- CdSb-type zinc monoantimonide: r²SCAN density 6.35 g/cm^3, formation energy ΔE_cp relative to the most competing phases 1 meV/atom, cohesive energy 2.08 eV/atom [experimental value: density = 6.33 g/cm³ (300 K)]
- W₅B₁₈P in P3m1, No. 156: r²SCAN density 8.56 g/cm^3, formation energy ΔE_cp relative to the most competing phases 293 meV/atom, cohesive energy 6.49 eV/atom, DOS(E_F) 0.24 per eV per atom
- Mg₃Ag₄In in R3̄m, No. 166: r²SCAN+rVV10 density 7.10 g/cm^3, formation energy ΔE_cp relative to the most competing phases 0 meV/atom, cohesive energy 2.78 eV/atom, DOS(E_F) 0.24 per eV per atom
- β-Mn-type Mo₃Al₂C: r²SCAN density 7.30 g/cm^3, formation energy ΔE_cp relative to the most competing phases 61 meV/atom, cohesive energy 5.48 eV/atom, DOS(E_F) 0.61 per eV per atom
- BaPd₅ in P6/mmm, No. 191: r²SCAN density 9.57 g/cm^3, formation energy ΔE_cp relative to the most competing phases -16 meV/atom, cohesive energy 4.11 eV/atom, DOS(E_F) 0.91 per eV per atom [experimental value: density = 9.66 g/cm³ (CaCu5 type, X-ray density, X-ray powder diffraction)]
- D022 niobium trialuminide: r²SCAN density 4.59 g/cm^3, formation energy ΔE_cp relative to the most competing phases -79 meV/atom, cohesive energy 4.79 eV/atom, DOS(E_F) 0.13 per eV per atom [experimental value: NbAl3 (DO22, I4/mmm): density = 4.5 g/cm³ (approximate)]
- Sr₂GdCu₃O₇ in Pmmm, No. 47: r²SCAN+U density 6.41 g/cm^3, formation energy ΔE_cp relative to the most competing phases 34 meV/atom, DOS(E_F) 0.18 per eV per atom
- Zr₃AlC₄ in Pm3̄m, No. 221: r²SCAN density 5.81 g/cm^3, formation energy ΔE_cp relative to the most competing phases 330 meV/atom, cohesive energy 6.88 eV/atom, DOS(E_F) 0.38 per eV per atom
- CsLaMnSe₃ in Cmcm, No. 63: r²SCAN density 4.58 g/cm^3, formation energy ΔE_cp relative to the most competing phases 5 meV/atom, cohesive energy 4.30 eV/atom
- YRhGa3Ge in I4mm: r²SCAN density 7.14 g/cm^3, formation energy ΔE_cp relative to the most competing phases 56 meV/atom, cohesive energy 4.31 eV/atom, DOS(E_F) 0.25 per eV per atom
- HgCd₄S₅ in R3m, No. 160: r²SCAN+rVV10 density 5.35 g/cm^3, formation energy ΔE_cp relative to the most competing phases 12 meV/atom, cohesive energy 2.81 eV/atom [experimental value: HgCd4S5 (phase not stated): density = 5.492 g/cm³ (orthorhombic, X-ray density from lattice parameters)]
- BaCu₂Se₃ in Cmcm, No. 63: r²SCAN+rVV10 density 5.89 g/cm^3, formation energy ΔE_cp relative to the most competing phases 88 meV/atom, cohesive energy 3.95 eV/atom
- 2H-lanthanum(II) bromide in P6₃/mmc, No. 194: r²SCAN+rVV10 density 4.93 g/cm^3, formation energy ΔE_cp relative to the most competing phases 19 meV/atom, cohesive energy 4.46 eV/atom
- La₂HgO₂S₂ in C2/m, No. 12: r²SCAN density 5.80 g/cm^3, formation energy ΔE_cp relative to the most competing phases -8 meV/atom, cohesive energy 5.39 eV/atom
- Sc2Mn3Ir in C2/m: r²SCAN density 7.59 g/cm^3, formation energy ΔE_cp relative to the most competing phases -22 meV/atom, cohesive energy 4.62 eV/atom, DOS(E_F) 0.74 per eV per atom
- Ca₃LaMn₂O₈ in Amm2, No. 38: r²SCAN density 4.82 g/cm^3, formation energy ΔE_cp relative to the most competing phases 21 meV/atom, cohesive energy 5.74 eV/atom, DOS(E_F) 0.06 per eV per atom